DFT-r2SCAN gives NbTa2W3 [Cmm2, no. 35] an electrical resistivity at 300 K of 12.5 uOhm cm.
DFT-r2SCAN gives CuSbTe [Pmn21, no. 31] (at the lattice parameters of NiSbTe) an electrical resistivity at 300 K of 34.4 uOhm cm.
DFT-r2SCAN gives Ni3Sb [P63/mmc] an electrical resistivity at 300 K of 17.4 uOhm cm.
DFT-r2SCAN predicts that W2PtRu [Amm2, no. 38] has an electrical resistivity at 300 K of 58.8 uOhm cm.
DFT-r2SCAN gives MgTiNi2 [Fm-3m] (remark: doubtful: two programs disagree under PBEsol) an electrical resistivity at 300 K of 17.9 uOhm cm.
DFT-PBEsol gives Ti2WPt [Fm-3m, no. 225] (at the lattice parameters of Ti2WCu) an electrical resistivity at 300 K of 11.8 uOhm cm.
DFT-PBEsol gives InCu4Sn [F-43m] an electrical resistivity at 300 K of 8.7 uOhm cm.
DFT-r2SCAN gives BaSrZn2 [P4/mmm] an electrical resistivity at 300 K of 31.3 uOhm cm.
DFT-PBEsol gives trigonal BaSi2 an electrical resistivity at 300 K of 26.9 uOhm cm.
DFT-r2SCAN gives AgCu6In [P-6m2, no. 187] an electrical resistivity at 300 K of 4.4 uOhm cm.
DFT-PBEsol gives Zr6RuAlC4 [P-6m2, no. 187] an electrical resistivity at 300 K of 48.3 uOhm cm.
Experiment gives V2CGe (P63/mmc) a resistivity of 36 μΩ cm (300 K). DFT-r2SCAN predicts that V2CGe [R3m, no. 160] has an electrical resistivity at 300 K of 27.1 uOhm cm.
DFT-PBEsol gives Ca3ZnAl3Ga2 [P-62m] (on the lattice of Ca3ZnAl3Sn2) an electrical resistivity at 300 K of 42.9 uOhm cm.
DFT-PBEsol predicts that TaAg2 [Cmcm, no. 63] has an electrical resistivity at 300 K of 35.2 uOhm cm.
DFT-r2SCAN gives TiVAl2 [P4/mmm, no. 123] an electrical resistivity at 300 K of 17.7 uOhm cm.
DFT-r2SCAN gives MgTiGa6 [P4/mmm, no. 123] an electrical resistivity at 300 K of 21.1 uOhm cm.
DFT-r2SCAN predicts that ZrIr2Li [P4/mmm, no. 123] has an electrical resistivity at 300 K of 20.6 uOhm cm.
DFT-PBEsol gives VWRh6 [P4/mmm] an electrical resistivity at 300 K of 10.8 uOhm cm.